InAlO₃ (space group R3c, no. 161), neutral indium on the aluminum site (InAl), supercell size: 40 atoms by DFT-r2SCAN -> average displacement of first-nearest-neighbor atoms away from the defect site 0.162 Å, displacement d_max of the most displaced host atom 0.194 Å
ordered Mg₀.₇₅Zn₀.₂₅S (space group Cmmm, no. 65), neutral magnesium vacancy (VMg) (site 2 of 2), supercell size: 32 atoms by DFT-PBEsol -> average displacement of first-nearest-neighbor atoms away from the defect site 0.046 Å, displacement d_max of the most displaced host atom 0.133 Å
iron antimonate (space group Cmmm, no. 65), neutral oxygen vacancy (VO) (next to 2 Fe and 1 Sb), supercell size: 24 atoms by DFT-PBEsol -> average displacement of first-nearest-neighbor atoms away from the defect site -0.140 Å, displacement d_max of the most displaced host atom 0.627 Å
CaAl₂CGe (space group P3m1, no. 156), neutral germanium vacancy (VGe), supercell size: 30 atoms by DFT-PBE -> average displacement of first-nearest-neighbor atoms away from the defect site -0.112 Å, displacement d_max of the most displaced host atom 0.373 Å
vacancy-ordered double perovskite Rb2SnCl6 (space group Fm-3m), neutral Sn vacancy, 36-atom cell by DFT-PBEsol (remark: doubtful: the run may have ended in a false, metastable or unconverged electronic or spin state) -> average displacement of first-nearest-neighbor atoms away from the defect site -0.191 Å, displacement d_max of the most displaced host atom 1.103 Å
TiSnS4 (space group P-3m1), neutral S vacancy (next to 3 Sn), 24-atom cell by PBE+D3(BJ) -> average displacement of first-nearest-neighbor atoms away from the defect site -0.045 Å, displacement d_max of the most displaced host atom 0.770 Å
In₂GaSb₃ (space group P3m1, no. 156), neutral indium vacancy (VIn) (site 1 of 2), supercell size: 24 atoms by DFT-PBEsol -> average displacement of first-nearest-neighbor atoms away from the defect site -0.449 Å, displacement d_max of the most displaced host atom 0.473 Å
AuSn (space group Cmcm, no. 63), neutral gold on the tin site (AuSn), 32-atom supercell at -1.5% (112̄0) epitaxial strain by DFT-PBEsol -> average displacement of first-nearest-neighbor atoms away from the defect site -0.016 Å, displacement d_max of the most displaced host atom 0.042 Å
AgPS₃ (space group C2/m, no. 12), neutral phosphorus vacancy (VP), supercell size: 30 atoms by DFT-PBEsol -> average displacement of first-nearest-neighbor atoms away from the defect site -0.391 Å, displacement d_max of the most displaced host atom 1.665 Å
SnPtS₂Se₂ (space group Pm, no. 6), neutral sulfur vacancy (VS) (next to 1 Pt and 2 Sn), supercell size: 24 atoms by r2SCAN+rVV10 -> average displacement of first-nearest-neighbor atoms away from the defect site 0.101 Å, displacement d_max of the most displaced host atom 0.669 Å
PdNi₇Ge₄Si₄ (space group Pm, no. 6), neutral nickel vacancy (VNi) (site 1 of 5), supercell size: 32 atoms by DFT-r2SCAN -> average displacement of first-nearest-neighbor atoms away from the defect site -0.033 Å, displacement d_max of the most displaced host atom 0.221 Å
ordered In₀.₅Ga₀.₅Te (space group R3̄m, no. 166), neutral gallium on the tellurium site (GaTe), supercell size: 28 atoms by DFT-r2SCAN -> average displacement of first-nearest-neighbor atoms away from the defect site -0.189 Å, displacement d_max of the most displaced host atom 0.207 Å
C15b HfNi₅, neutral hafnium on the nickel site (HfNi) (16-fold site), supercell size: 24 atoms by DFT-PBEsol -> average displacement of first-nearest-neighbor atoms away from the defect site 0.031 Å, displacement d_max of the most displaced host atom 0.149 Å
silica (space group Ima2, no. 46), neutral oxygen vacancy (VO) (site 2 of 3), supercell size: 36 atoms by DFT-PBEsol -> average displacement of first-nearest-neighbor atoms away from the defect site -0.308 Å, displacement d_max of the most displaced host atom 0.388 Å
ordered Pt₂Ge₀.₂₅Si₀.₇₅ (space group P2/m, no. 10), neutral silicon vacancy (VSi) (site 1 of 2), supercell size: 24 atoms by DFT-PBEsol -> average displacement of first-nearest-neighbor atoms away from the defect site -0.050 Å, displacement d_max of the most displaced host atom 0.095 Å
GaBS2 (space group P-6m2), neutral Ga vacancy, 32-atom cell by rev-vdW-DF2 -> average displacement of first-nearest-neighbor atoms away from the defect site 0.135 Å, displacement d_max of the most displaced host atom 1.175 Å
ordered Cd₀.₇₅Zn₀.₂₅Te (space group Amm2, no. 38), neutral zinc vacancy (VZn), supercell size: 32 atoms by DFT-r2SCAN -> average displacement of first-nearest-neighbor atoms away from the defect site -0.077 Å, displacement d_max of the most displaced host atom 0.143 Å
Ni₂Zn₃Si (space group Fd3̄m, no. 227), neutral zinc vacancy (VZn), supercell size: 24 atoms by DFT-PBE -> average displacement of first-nearest-neighbor atoms away from the defect site -0.043 Å, displacement d_max of the most displaced host atom 0.097 Å
ordered Sn₀.₅Ge₀.₅O (space group P4/nmm, no. 129), neutral tin on the germanium site (SnGe), supercell size: 32 atoms by rev-vdW-DF2 -> average displacement of first-nearest-neighbor atoms away from the defect site 0.075 Å, displacement d_max of the most displaced host atom 0.076 Å
BaSrZrNbO6 (space group F-43m), neutral Ba vacancy, 40-atom cell by DFT-PBEsol -> average displacement of first-nearest-neighbor atoms away from the defect site 0.074 Å, displacement d_max of the most displaced host atom 0.075 Å
ordered HgSe₀.₂₅S₀.₇₅ (space group P4̄3m, no. 215), neutral mercury on the selenium site (HgSe), supercell size: 32 atoms by DFT-PBEsol -> average displacement of first-nearest-neighbor atoms away from the defect site 0.217 Å, displacement d_max of the most displaced host atom 0.217 Å
Hf₂ZrCN₂ (space group Imm2, no. 44), neutral hafnium vacancy (VHf) (site 1 of 2), supercell size: 30 atoms by DFT-r2SCAN -> average displacement of first-nearest-neighbor atoms away from the defect site 0.128 Å, displacement d_max of the most displaced host atom 0.158 Å
Mg3ZnSe4 (space group R-3m), neutral Mg-on-Zn antisite, 32-atom cell by DFT-PBEsol -> average displacement of first-nearest-neighbor atoms away from the defect site 0.044 Å, displacement d_max of the most displaced host atom 0.045 Å
VW2N3 (space group Amm2), neutral N vacancy (next to 4 V and 2 W), 30-atom cell by DFT-r2SCAN -> average displacement of first-nearest-neighbor atoms away from the defect site 0.020 Å, displacement d_max of the most displaced host atom 0.048 Å
ordered Hf₀.₅Ti₀.₅Si₂ (space group F222, no. 22), neutral titanium on the silicon site (TiSi) (10-fold site), supercell size: 36 atoms by DFT-PBEsol -> average displacement of first-nearest-neighbor atoms away from the defect site 0.021 Å, displacement d_max of the most displaced host atom 0.186 Å
NiBrI (space group R3m, no. 160), neutral iodine on the bromine site (IBr), supercell size: 24 atoms by rev-vdW-DF2 -> average displacement of first-nearest-neighbor atoms away from the defect site 0.041 Å, displacement d_max of the most displaced host atom 0.063 Å
ordered Sc₀.₇₅Al₀.₂₅N (space group C2/m, no. 12), neutral aluminum vacancy (VAl), supercell size: 32 atoms by DFT-PBE -> average displacement of first-nearest-neighbor atoms away from the defect site 0.183 Å, displacement d_max of the most displaced host atom 0.191 Å
ordered TiGe₀.₅Si₁.₅ (space group C222, no. 21), neutral germanium on the silicon site (GeSi) (next to 3 Ge, 6 Si and 5 Ti), supercell size: 24 atoms by DFT-PBEsol -> average displacement of first-nearest-neighbor atoms away from the defect site 0.014 Å, displacement d_max of the most displaced host atom 0.042 Å
AlB₃N₂P₂ (space group Cm, no. 8), neutral phosphorus vacancy (VP) (3-fold site), supercell size: 32 atoms by PBE+D3(BJ) -> average displacement of first-nearest-neighbor atoms away from the defect site -0.130 Å, displacement d_max of the most displaced host atom 1.188 Å
SnGeSi2O8 (space group Cmm2), neutral Sn-on-Si antisite (site 1 of 2), 24-atom cell by DFT-PBEsol -> average displacement of first-nearest-neighbor atoms away from the defect site 0.168 Å, displacement d_max of the most displaced host atom 0.215 Å
Ga₃AlN₃As (space group P3m1, no. 156), neutral gallium vacancy (VGa) (next to 4 N), supercell size: 32 atoms by DFT-PBEsol -> average displacement of first-nearest-neighbor atoms away from the defect site 0.140 Å, displacement d_max of the most displaced host atom 0.568 Å
cubic BaMoO₃, neutral oxygen vacancy (VO), supercell size: 40 atoms by DFT-PBEsol -> average displacement of first-nearest-neighbor atoms away from the defect site 0.024 Å, displacement d_max of the most displaced host atom 0.034 Å